Computed values

Calculations on Au4Ca4AsP3 in Imm2 with r²SCAN yield a Debye characteristic temperature from elastic data of 274.1 K.